Simulation summary

At the HSE06 hybrid DFT level, F on O's site next to Ti on Hf's site in HfZrO4 [Pc] (polar orthorhombic phase, Hf and Zr in alternate (001) planes, charge -1, spin 1, on the O site with 2 Hf and 1 Zr at a mean 2.11 Å, about C1 symmetry, nucleus: Hf with 7 O at 2.06 to 2.29 Å, 3.5 Å from the atom with the most spin) (remark: hardly checked against measurements for such a metal; the isotropic part lacks core polarization) shows a hafnium-177 hyperfine interaction tensor eigenvalue closest to zero of 2.69 MHz, a ¹⁷⁷Hf A-tensor eigenvalue of intermediate magnitude of 2.86 MHz and a hafnium-177 hyperfine interaction tensor eigenvalue farthest from zero of 3.18 MHz.

According to HSE06 hybrid DFT, La on Hf's site next to a vacancy of O in HfSiO4 [I41/amd] (charge -2, spin 1/2, about Cs symmetry, nucleus: Hf with 7 O at 2.10 to 2.28 Å, with the most spin) (remark: hardly checked against measurements for such a metal; the orbital term is left out, and may be large; the isotropic part lacks core polarization) has a hafnium-177 hyperfine interaction tensor eigenvalue closest to zero of 147 MHz, a ¹⁷⁷Hf A-tensor eigenvalue of intermediate magnitude of 159 MHz and a hafnium-177 hyperfine interaction tensor eigenvalue farthest from zero of 194 MHz.

At the HSE06 hybrid DFT level, substitutional La on the Hf site in orthorhombic HfO$_2$ [Pca2$_1$] (charge +2, spin 3/2, about C1 symmetry, nucleus: Hf with 7 O at 2.01 to 2.21 Å, 2.19 Å from the atom with the most spin) (remark: a lower, rearranged state exists; the ground state is unsure; the defect's images may have set the spin's place; the electron may be partly the host's own; the isotropic part lacks core polarization) shows a hafnium-177 hyperfine interaction tensor eigenvalue closest to zero of -10.0 MHz, a ¹⁷⁷Hf A-tensor eigenvalue of intermediate magnitude of -10.3 MHz and a hafnium-177 hyperfine interaction tensor eigenvalue farthest from zero of -10.9 MHz.

According to HSE06 hybrid DFT, substitutional Li on the Ga site next to substitutional Hf on the Ga site in β-Ga$_2$O$_3$ (charge 0, spin 1/2, on the Ga site with 6 O at a mean 2.00 Å and the Ga site with 6 O at a mean 2.00 Å, about C1 symmetry, nucleus: Hf with 6 O at 1.93 to 2.23 Å, part of the defect, 4.73 Å from the atom with the most spin) (remark: the isotropic part lacks core polarization) has a hafnium-177 hyperfine interaction tensor eigenvalue closest to zero of -0.07 MHz, a ¹⁷⁷Hf A-tensor eigenvalue of intermediate magnitude of -0.14 MHz and a hafnium-177 hyperfine interaction tensor eigenvalue farthest from zero of -0.16 MHz.